First-principles data

formula	space group	method	vacuum work function [eV]
BaPd2PbAs(111) surface	P4/nmm, #129	r2SCAN meta-GGA	3.53